Within HSE06, a neutral Pd vacancy in Pd3Tl2Se2 in R-3m (28-atom cell, from the pure elements) (remark: doubtful: it includes the strain energy of another functional's geometry) is found to have a defect formation energy of 0.93 eV.

A neutral B antisite on the As site (B(As)) (site 3 of 3) in As3B5PSb in R3m (relative to the pure elements, supercell of 40 atoms) was studied in revTPSS (remark: doubtful: it includes the strain energy of another functional's geometry), where its defect formation energy equals 2.05 eV.

A neutral Ga-on-N antisite (next to 1 Ga) in Ca2InGaN2 in P4mm (24-atom cell, from the pure elements) was studied in HSE06 (remark: doubtful: it includes the strain energy of another functional's geometry), where its defect formation energy equals 4.24 eV.

A neutral P vacancy in Zr5Sb3P in P63/mcm (36-atom cell, from the pure elements) was studied in mBEEF (remark: doubtful: it includes the strain energy of another functional's geometry), where its defect formation energy equals 1.54 eV.

Within MACE-MPA-0 (machine-learned potential), a neutral Al-site vacancy (V(Al)) (site 2 of 3) in ordered In0.4Al0.6P0.2Sb0.8 in Imm2 (relative to the pure elements, supercell of 50 atoms) is found to have a defect formation energy of 1.76 eV.

A neutral Ti-site vacancy (V(Ti)) (site 3 of 4) in Cu5RuTi6 in Cm (relative to the pure elements, supercell of 36 atoms) was studied in MACE-MPA-0 (machine-learned potential), where its defect formation energy equals 2.55 eV.

A neutral Hf-site vacancy (V(Hf)) (next to 6 S) in Hf2S4Se6Sn3 in P3m1 (relative to the pure elements, supercell of 45 atoms) was studied in rVV10, where its defect formation energy equals 7.69 eV.

Within r2SCAN+rVV10, a neutral Co antisite on the Ni site (Co(Ni)) (site 3 of 3) in CoFe2Ni5 in Pbam (relative to the pure elements, supercell of 32 atoms) (remark: doubtful: it includes the strain energy of another functional's geometry) is found to have a defect formation energy of 0.12 eV.

A neutral O-site vacancy (V(O)) in Ba2InO6Pt in Fm-3m (relative to the pure elements, supercell of 30 atoms) was studied in MACE-MPA-0 (machine-learned potential), where its defect formation energy equals 1.97 eV.

A neutral Cl vacancy in Ca2NCl in P63/mmc (32-atom cell, from the pure elements) was studied in HSE06 (remark: doubtful: it includes the strain energy of another functional's geometry), where its defect formation energy equals 4.58 eV.

Within HSE06, a neutral Rb vacancy in RbMg4Bi3 in P4/mmm (32-atom cell, from the pure elements) (remark: doubtful: it includes the strain energy of another functional's geometry) is found to have a defect formation energy of 2.49 eV.

A neutral C vacancy (site 4 of 4) in Ti5V3C4 in Cm (36-atom cell, from the pure elements) was studied in HSE06 (remark: doubtful: it includes the strain energy of another functional's geometry), where its defect formation energy equals 2.87 eV.

A neutral interstitial Cu atom (Cu(i)) in Ni2O6SrTe in R3 (relative to the pure elements, supercell of 40 atoms) was studied in r2SCAN+rVV10, where its defect formation energy equals 2.30 eV.

Within PET-OMat-S (machine-learned potential), a neutral Al antisite on the Ti site (Al(Ti)) (site 2 of 2) in ordered Ti2Ga0.5Al0.5N in P-6m2 (relative to the pure elements, supercell of 32 atoms) is found to have a defect formation energy of 1.99 eV.

Within r2SCAN, a neutral Sc-site vacancy (V(Sc)) (12-fold site) in Mg3RhSc4 in P4/mmm (relative to the pure elements, supercell of 32 atoms) is found to have a defect formation energy of 1.62 eV.

Within optPBE-vdW, a neutral Sn vacancy in La5Sn3Br in P63/mcm (36-atom cell, from the pure elements) (remark: doubtful: it includes the strain energy of another functional's geometry) is found to have a defect formation energy of 3.14 eV.

Within rVV10, a neutral Sb antisite on the Te site (Sb(Te)) (3-fold site) in BiSb2Te4 in R-3m (relative to the pure elements, supercell of 28 atoms) is found to have a defect formation energy of -0.04 eV.

A neutral interstitial N atom (N(i)) in Al2C2Nb3W in P3m1 (relative to the pure elements, supercell of 32 atoms) was studied in r2SCAN, where its defect formation energy equals -1.34 eV.

A neutral interstitial H atom (H(i)) in CuMg14Nb in P-6m2 (relative to the pure elements, supercell of 48 atoms) was studied in rev-vdW-DF2 (remark: doubtful: it includes the strain energy of another functional's geometry), where its defect formation energy equals -0.16 eV.

A neutral Al antisite on the Co site (Al(Co)) in Al4CoTi in Amm2 (relative to the pure elements, supercell of 36 atoms) was studied in r2SCAN+rVV10, where its defect formation energy equals 0.52 eV.

A neutral Nb antisite on the Al site (Nb(Al)) (next to 8 Al, 2 Mo, 1 Nb and 1 Ti) in Al12Mo2NbTi in I4/mmm (relative to the pure elements, supercell of 32 atoms) was studied in r2SCAN, where its defect formation energy equals 1.58 eV.

Within r2SCAN, a neutral Mg vacancy (next to 4 Ga and 8 Mg) in Mg5In2Ga in C2/m (32-atom cell, from the pure elements) (remark: doubtful) is found to have a defect formation energy of 0.42 eV.

Within r2SCAN+D3(BJ), a neutral Ga-site vacancy (V(Ga)) (site 2 of 3) in As5Ga6P in C2 (relative to the pure elements, supercell of 36 atoms) (remark: doubtful: it includes the strain energy of another functional's geometry) is found to have a defect formation energy of 3.98 eV.

Within HSE06, a neutral Sr self-interstitial (Sr(i)) in CuSr in Pnma (32-atom simulation cell, Sr-rich chemical potentials) (remark: doubtful: it includes the strain energy of another functional's geometry) is found to have a defect formation energy of 2.39 eV.

Within HSE06, a neutral Ru antisite on the Ta site (Ru(Ta)) in RuSiTa in Pnma (relative to the pure elements, supercell of 24 atoms) (remark: doubtful: it includes the strain energy of another functional's geometry) is found to have a defect formation energy of 0.73 eV.

Within MACE-MPA-0 (machine-learned potential), a neutral Na-site vacancy (V(Na)) (site 2 of 2) in Br6MnNa2Pb in R3 (relative to the pure elements, supercell of 30 atoms) is found to have a defect formation energy of 2.85 eV.

Within MACE-MPA-0 (machine-learned potential), a neutral Zr self-interstitial (Zr(i)) in HfSe8TaZr2 in C2/m (relative to the pure elements, supercell of 24 atoms) (remark: doubtful: it includes the strain energy of another functional's geometry) is found to have a defect formation energy of -1.75 eV.

Within BEEF-vdW, a neutral Hf vacancy (14-fold site) in Hf2Zr2O in P4/mmm (40-atom cell, from the pure elements) (remark: doubtful: it includes the strain energy of another functional's geometry) is found to have a defect formation energy of 2.31 eV.

Within SCAN+rVV10, a neutral Ca-site vacancy (V(Ca)) (next to 2 Ca and 6 Mg) in Ca4Mg3 in R-3 (28-atom simulation cell, Ca-rich chemical potentials) (remark: doubtful: it includes the strain energy of another functional's geometry) is found to have a defect formation energy of 0.84 eV.

Within SevenNet-l3i5 (machine-learned potential), a neutral S-site vacancy (V(S)) (site 2 of 3) in AlLi5S4 in P21/m (relative to the pure elements, supercell of 40 atoms) is found to have a defect formation energy of 4.08 eV.

A neutral interstitial O atom (O(i)) in Pt14VZn in P4/mmm (relative to the pure elements, supercell of 32 atoms) was studied in PBEsol, where its defect formation energy equals 2.18 eV.

A neutral Hg-site vacancy (V(Hg)) (site 3 of 3) in Cd2Hg5Te7 in I-4m2 (relative to the pure elements, supercell of 28 atoms) was studied in PBEsol, where its defect formation energy equals 1.68 eV.